DFT results

## BaMg6Ag2 [P4/mmm, tetragonal]
PET-OMat-S (machine-learned potential) results
formation enthalpy: -0.13 eV/atom

## tungsten dinitride [P6422, hexagonal], (10-11) slab, t_film = 15.8 Å
rev-vdW-DF2 results
electron affinity χ: 5.29 eV

## Mg2Rh, film, in (110) orientation,, ≈11 Å thick, Mg → Ti substitution at the outermost Mg sites
DFT (PBEsol) results
N(E) within ~0.2 eV of EF: 0.795 states/eV per atom

## Nb5VIrAu [Pmm2, orthorhombic]
DFT (PBEsol) results
vL (polycrystal): 5.489 km s⁻¹
isotropic aggregate VS: 2.841 km s⁻¹
elastic Debye temperature θD: 372.2 K

## In4AlGa3N2As6 [Cm, monoclinic]
DFT (PBEsol) results
N(E) within ~0.4 eV of EF: 0.070 states/eV per atom
mixing energy relative to In2Al2NAs3 and In2Ga2NAs3 in the Pmm2 structure: 0.864 meV atom⁻¹

## ordered Hf0.5Ti0.5Te2 [Imma, orthorhombic], In-for-Hf substitution, 1 of 4 replaced
hybrid DFT (HSE06) results
N(E) within ~0.4 eV of EF: 0.209 states/eV per atom

## RbMoPO5Cl [P4/nmm, tetragonal], (100) slab, t_film = 6.5 Å
PBEsol+SOC results
magnetic moment: 0.11 μB per atom

## In4AlPSb4 [Imm2, orthorhombic], (100) slab, t_film = 8.9 Å
HISS results
calculated VBM–CBM gap: 1.60 eV

## WVS2Se2 [P3m1, trigonal]
rVV10 results
N(E) within ~0.4 eV of EF: 0.282 states/eV per atom
electron spin polarization in an energy window around EF: -34.82 %
maximum site-projected spin moment: 0.808 Bohr magnetons

## lithium oxide [Pnma, orthorhombic], Re-for-Li substitution (3-fold site), 12.5% Re doping
r²SCAN+D3(BJ)-ATM results
remark: doubtful: the moment doesn't fit the electron count, so bands are partly filled on this k-mesh
total spin magnetic moment of the cell: 0.777 Bohr magnetons
maximum site-projected spin moment: 0.465 Bohr magnetons

## ordered Ga0.8Al0.2N [Imm2, orthorhombic], C-for-N substitution (next to 4 Ga), 1 of 25 replaced
MACE-MPA-0+D3(BJ) (machine-learned potential) results
substitution energy: 2.86 eV

## Ba2AuO2Cl [R-3m, rhombohedral], neutral vacant O site, simulation box of 42 atoms
B1WC results
calculated maximum bandgap in the neighbourhood of the Fermi energy: 2.767 eV
calculated HOMO-LUMO gap: 2.767 eV

## Y2Ni4AlSi3 [C222, orthorhombic], Ge-for-Si substitution (4-fold site), 1 of 9 replaced
DFT (PBEsol) results
N(E) within ~0.4 eV of EF: 0.593 states/eV per atom

## LaSeO3F [P-1]
DFT (r2SCAN) results
V/N: 19.5 Å^3/atom

## ZrIrAs [Imm2, orthorhombic], neutral vacant Zr site (16-fold site), 24 atoms per supercell, pure elements as reference
DFT (PBEsol) results
formation energy: 4.06 eV

## Cd4ZnSe2S2Te [C2, monoclinic]
Stillinger-Weber (force field) results
VRH shear modulus G: 30.80 GPa
modulus of elasticity (Hill average): 78.55 GPa
highest zone-center phonon frequency of the computed cell: 410.2 1/cm
mixing energy relative to Cd4ZnS4Te and Cd4ZnSe4Te in the Imm2 structure: 4.662 meV atom⁻¹
Hill-averaged Poisson ratio: 0.275
vL (polycrystal): 4.286 km s⁻¹